Rh2CuIn (Fm-3m), pair: Cu In by a learned potential, in random cells that it relaxed and DFT didn't -> E<sub>ord</sub> (MLIP energies, cells relaxed with the MLIP and not DFT) 29 meV per atom
Be2 Mn1 Ni2 (#123), pair: Mn Ni by a learned potential, in random cells that it relaxed and DFT didn't -> E<sub>ord</sub> (MLIP energies, cells relaxed with the MLIP and not DFT) 31 meV per atom
sodium manganese trifluoride (#1), pair: Mn Na by a learned potential, in random cells that it relaxed and DFT didn't -> E<sub>ord</sub> (MLIP energies, cells relaxed with the MLIP and not DFT) 32 meV per atom
La1 Mn2 Ni3 (#191), pair: Mn Ni by a learned potential, in random cells that it relaxed and DFT didn't -> E<sub>ord</sub> (MLIP energies, cells relaxed with the MLIP and not DFT) 44 meV per atom
Co1 Ir1 Mn1 Si1 (#216), pair: Co Ir by a learned potential, in random cells that it relaxed and DFT didn't -> E<sub>ord</sub> (MLIP energies, cells relaxed with the MLIP and not DFT) 15 meV per atom
Ag1 Ga1 Pd2 (#139), pair: Ag Ga by a learned potential, in random cells that it relaxed and DFT didn't -> E<sub>ord</sub> (MLIP energies, cells relaxed with the MLIP and not DFT) -3 meV per atom